formula; space group; system; functional; remark; substitution energy [eV]
In4GaBAs6; No. 1; Al incorporated on the B sublattice, 1-in-4 replacement; PET-OMat-S (machine-learned potential); -; -2.7
AgCd2GaS2Se2; No. 8; Bi incorporated on the Se sublattice (next to 3 Cd and 1 Ga), 1-in-8 replacement; SOGGA; doubtful: it includes the strain energy of another functional's geometry; 2.2
aluminum arsenide (AlAs); -; Fe incorporated on the Al sublattice, 1-in-27 replacement; HSE06 hybrid DFT; doubtful: it includes the strain energy of another functional's geometry; 1.7
TaNbMo2; P4/mmm; Hf substituting for Ta, 1 in 8; DFT (PBEsol); -; 0.4
Au5Ag5Sn2; C2/m; Cd substituting for Au (next to 7 Ag, 3 Au and 2 Sn), 1 in 15; PET-MAD-S 1.6 (machine-learned potential); -; -0.1
stannite Cu2CdSnS4; I-42m; Si substituting for Cu, 1 in 8; HSE06 hybrid DFT; doubtful: it includes the strain energy of another functional's geometry; 2.6
hafnium tin oxide Hf3SnO8; No. 3; Ta incorporated on the Hf sublattice (site 1 of 3), 1-in-6 replacement; DFT (PBEsol); -; 2.7
Pb4SnS4Se; No. 5; Sb incorporated on the Sn sublattice, 1-in-5 replacement; DFT (PBEsol); doubtful: it relaxed to a cell whose proportions differ from the given one's by over 8%; 0.8
In7P6As; Imm2; S substituting for P (site 3 of 3), 1 in 12; HSE06 hybrid DFT; doubtful; 0.4
hafnium gallium carbide Hf2GaC; No. 160; Sn incorporated on the Ga sublattice, 1-in-7 replacement; r2SCAN meta-GGA; doubtful; -0.1
cadmium stannate (Cd2SnO4); No. 55; Ge incorporated on the Sn sublattice, 1-in-4 replacement; r2SCAN meta-GGA; -; 0.4
Cu3SbS4; No. 215; Zn incorporated on the Cu sublattice, 1-in-12 replacement; r2SCAN meta-GGA; -; -0.7
calcium iridate (CaIrO3); No. 63; In incorporated on the Ir sublattice, 1-in-6 replacement; DFT (PBEsol); -; -1.3
Y3InO; Pm-3m; Sn substituting for In, 1 in 8; DFT (PBEsol); -; -0.2
xifengite (Fe5Si3); -; Ir incorporated on the Fe sublattice (8-fold site), 1-in-20 replacement; r2SCAN+rVV10; doubtful: it includes the strain energy of another functional's geometry; 0.1
yttrium fluoroselenide (YSeF); No. 129; O incorporated on the F sublattice, 1-in-16 replacement; DFT-LDA; doubtful: it includes the strain energy of another functional's geometry; 1.2